compound  system  theory  remark  change in standard Gibbs free energy at 25 °C [kJ/mol]
the aqueous conversion of [Pb(C4H4O6)(H2O)] (distorted seesaw, singlet, ligand bound by 1 alcohol OH and 2 carboxyl O, protonated at alcohol O and coordinated alcohol O) to [Pb(C4H4O6)(H2O)2] (square pyramidal, singlet, ligand bound by 1 alcohol OH and 2 carboxyl O, protonated at alcohol O and coordinated alcohol O)  balanced by liquid water; ligand, in any protonation state: L-tartrate  LC-ωPBE-D3(BJ)/SMD//B3LYP-D4 with no outer waters  not checked against measurements  15.2
aqueous conversion of [In(C4H5O6)(H2O)5]²⁺ (octahedral, singlet, ligand bound by 1 carboxyl O, protonated at alcohol O ×2 and carboxyl O) to [In(C4H5O6)(H2O)4]²⁺ (octahedral, singlet, ligand bound by 1 alcohol OH and 1 carboxyl O, protonated at alcohol O, carboxyl O and coordinated alcohol O)  balanced by liquid water; ligand, in any protonation state: L-tartrate  r2SCAN-D4/SMD//B3LYP-D4 with no outer waters  not checked against measurements  7.2
aqueous conversion of [Cu(CN)(H2O)4]⁺ (square pyramidal, doublet, ligand bound by 1 C) to [Cu(CN)(H2O)3]⁺ (square planar, doublet, ligand bound by 1 C)  balanced by liquid water; ligand, in any protonation state: cyanide  LC-ωPBE-D3(BJ)/SMD//B3LYP-D4 with no outer waters  not checked against measurements  12.2
aqueous conversion of [SbF2(OH)(H2O)2] (distorted square pyramidal, singlet) to [SbF2(OH)(H2O)] (seesaw, singlet)  water in the balanced reaction taken as liquid  LC-ωPBE-D3(BJ)/SMD//B3LYP-D4 with no outer waters  not checked against measurements  -12.9
aqueous conversion of [Sn(C2H3N3)(OH)(H2O)2]⁺ (seesaw, singlet, ligand bound by 1 ring N, protonated at ring N) to [Sn(C2H3N3)(OH)(H2O)]⁺ (trigonal pyramidal, singlet, ligand bound by 1 ring N, protonated at ring N)  balanced by liquid water; ligand, in any protonation state: 1,2,4-triazole  ωB97M-V/SMD//B3LYP-D4 with 12 explicit outer waters and a learned potential's vibrations  not checked against measurements; unsure by about 10 kJ/mol  8.0
aqueous conversion of [La(HPO4)(H2O)7]⁺ (square antiprismatic, singlet, ligand bound by 1 phosphoryl O, protonated at phosphoryl O) to [La(HPO4)(H2O)7]⁺ (capped square antiprismatic, singlet, ligand bound by 2 phosphoryl O, protonated at phosphoryl O)  ligand, in any protonation state: phosphate  ωB97M-V/SMD//B3LYP-D4 with 12 explicit outer waters and a learned potential's vibrations  not checked against measurements; unsure by about 10 kJ/mol  15.0
aqueous conversion of [VO(C2O4)(OH)(H2O)2] (distorted octahedral, singlet, ligand bound by 2 carboxyl O) to [VO(C2O4)(OH)(H2O)] (trigonal bipyramidal, singlet, ligand bound by 2 carboxyl O)  balanced by liquid water; ligand, in any protonation state: oxalate  ωB97M-V/SMD//B3LYP-D4 with no outer waters  not checked against measurements  0.2
the aqueous conversion of [HfBr(OH)3(H2O)2] (distorted octahedral, singlet) to [HfBr(OH)3(H2O)3] (pentagonal bipyramidal, singlet)  balanced by liquid water  r2SCAN-D4/SMD//B3LYP-D4 with no outer waters  not checked against measurements  25.6
aqueous conversion of [Pb(NH2OH)(H2O)5]²⁺ (distorted pentagonal pyramidal, singlet, ligand bound by 1 O on N, protonated at amine N) to [Pb(NH2OH)(H2O)5]²⁺ (pentagonal pyramidal, singlet, ligand bound by 1 amine N, protonated at O on N)  ligand, in any protonation state: hydroxylamine  ωB97M-V/SMD//B3LYP-D4 with no outer waters  not checked against measurements  4.5
the aqueous conversion of [Zn(NH3)5]²⁺ (trigonal bipyramidal, singlet) to [Zn(NH3)5(H2O)]²⁺ (octahedral, singlet)  balanced by liquid water  r2SCAN-D4/SMD//B3LYP-D4 with no outer waters  not checked against measurements  7.8
aqueous conversion of [NbO(C6H4O2)(OH)2(H2O)]⁻ (distorted octahedral, singlet, ligand bound by 2 phenolic O) to [NbO(C6H4O2)(OH)2]⁻ (square pyramidal, singlet, ligand bound by 2 phenolic O)  balanced by liquid water; ligand, in any protonation state: catecholate  LC-ωPBE-D3(BJ)/SMD//B3LYP-D4 with no outer waters  not checked against measurements  -2.7
aqueous conversion of [LaF6(H2O)]³⁻ (capped trigonal prismatic, singlet) to [LaF6]³⁻ (octahedral, singlet)  water in the balanced reaction taken as liquid  ωB97M-V/SMD//B3LYP-D4 with 12 explicit outer waters and a learned potential's vibrations  not checked against measurements; unsure by about 10 kJ/mol  3.0